{"compound": "tin(II) sulfide", "system": "2D form", "method": "revPBE", "ionization energy [eV]": 4.59}
{"compound": "monoclinic Ge3Si2C", "space_group": "#8", "system": "(010)-oriented surface, 3.6 Å film", "method": "PBE", "ionization energy [eV]": 5.01}
{"compound": "CuPt-type In0.5Al0.5P", "system": "(11-20)-oriented surface, 10.1 Å film", "method": "WC", "ionization energy [eV]": 5.62}
{"compound": "rhombohedral ordered Mg0.5Cd0.5Te", "space_group": "#160", "system": "(11-20)-oriented surface, 9.2 Å film", "method": "r2SCAN", "ionization energy [eV]": 5.85}